First-principles data

According to r²SCAN+rVV10, Mo2AsTe4 (P-3m1) has a net magnetization of 0.0 μB per atom.

At the r²SCAN level, hexagonal Zr2AlN (No. 194) shows a net magnetization of 0.0 μB per atom.

At the r²SCAN level, the tetragonal PrRu4B4 (130) surface (No. 86) shows an E_vac − EF of 4.5 eV.

According to r²SCAN, the tetragonal LiTaN2 (112) surface (No. 122) (remark: may be polar) has a specific surface energy of 1.9 J m⁻².

At the PBEsol level, hexagonal Sc2ZnB6 (No. 191) shows a B0 of 192 GPa.

At the r²SCAN level, ZnSb2O4 (P42/mbc) shows a formation energy per atom of -1.5 eV per atom.

According to r²SCAN, the (110) surface of Zn2SnSiAs4 (I-4) has a specific surface energy of 0.7 J m⁻².

According to HSE06, monoclinic Na2PdC4 (No. 14) has a calculated smallest direct band-gap energy Eg,dir of 2.99 eV and a mass density of 3.12 g/cm3.

At the r²SCAN level, monoclinic BaCa2MgCd5AsP5 (No. 8) shows a mean atomic volume of 24 Å^3/atom.

According to r²SCAN+rVV10, monoclinic ordered Ga2Te1.75Se1.25 (No. 6) has a formation energy per atom of -0.5 eV per atom.

According to r²SCAN, the orthorhombic silver metaniobate (110) surface (No. 26) has a specific surface energy of 0.9 J m⁻².

At the PBEsol level, rhombohedral Sc3Nb4C3N4 (No. 166) shows a mass density of 6.48 g/cm3, an energy relative to competing phases of 27 meV/atom and a total density of states (TDOS) at EF of 0.24 per eV per atom.

At the PBEsol level, 2H-aluminium nitride (temperature: 300, grain: 20) shows a c-axis lattice thermal conductivity at 300 K (BTE, PBEsol) of 288.20 W/mK. When AlN (P63mc) is measured, the thermal conductivity is 180 W/(m K) (ceramic, sintered).

At the PBEsol level, tetragonal CaGdCo4As4 (No. 123) shows a ρel-ph (T = 300 K, lowest-resistivity direction) of 18.11 uOhm cm, a mean spin polarisation of the phonon-limited current of 9 %, an absolute value of the average spin polarisation of the phonon-limited current of 9 % and a max. current spin polarization P_max over all directions (e–ph scattering only) of 22 %.

At the HSE06 level, wurtzite beryllium monosulfide (No. 186) shows a calculated smallest direct band-gap energy Eg,dir of 6.24 eV, a mass density of 2.38 g/cm3 and an energy relative to competing phases of 7 meV/atom. Experiment gives BeS (ZnS type, F-43m) a density of 2.36 g/cm³.

According to r²SCAN, orthorhombic LiUCo2B8 (No. 26) has a mass density of 6.93 g/cm3, an energy relative to competing phases of 70 meV/atom, an atomisation energy per atom of 5.83 eV per atom and a total density of states (TDOS) at EF of 0.20 per eV per atom.

According to r²SCAN, the trigonal VWMo (02-21) surface (No. 156) has a specific surface energy of 3.4 J m⁻².

According to r²SCAN, Ti2Nb2C3N (R-3m) (spin-orbit: if heavy) has an Allen-Dynes logarithmic average frequency ωln (r2SCAN, any SOC correction included) of 32.5 meV, a clean-limit London penetration depth (r2SCAN, with any spin-orbit correction) of 44 nm, an intrinsic coherence length ξ0 (r²SCAN, SOC-corrected where applicable) of 59 nm, a relative spread of the superconducting gap over the Fermi surface (r2SCAN, with any SOC correction) of 32 % and a λ × mean-squared phonon energy from r2SCAN (SOC correction included, if any) of 1290 meV².

According to r²SCAN+U, triclinic Na2AgCu3O6 (No. 2) has a mass density of 5.43 g/cm3, an energy relative to competing phases of 76 meV/atom and a total density of states (TDOS) at EF of 0.14 per eV per atom.

According to r²SCAN, the monoclinic ordered KGa0.5Al0.5Sn2 (101) surface (No. 4) has a specific surface energy of 0.5 J m⁻².

At the r²SCAN level, the (20-1) surface of Ta2W3Si10 (C2/m) shows a specific surface energy of 2.4 J m⁻².

At the r²SCAN+rVV10 level, Y3Te2Se2 (C2/m) shows a net transport spin polarization along the majority-spin direction of 0.00 %, an rms Fermi velocity of 6.27 10⁵ m/s, a min. plasma freq. over all directions of 2.62 eV, a ρλ product of 32.9 10⁻¹⁶ Ω m², a ρ × λ (best axis) of 23.5 10⁻¹⁶ Ω m² and a ρ0λ along the worst transport axis of 44.1 10⁻¹⁶ Ω m².

According to r²SCAN, orthorhombic SrLu2NiO5 (No. 62) has a net magnetization of 0.0 μB per atom.

At the r²SCAN level, the orthorhombic LaYNb2O2N4 (010) surface (No. 26) shows a specific surface energy of 1.2 J m⁻².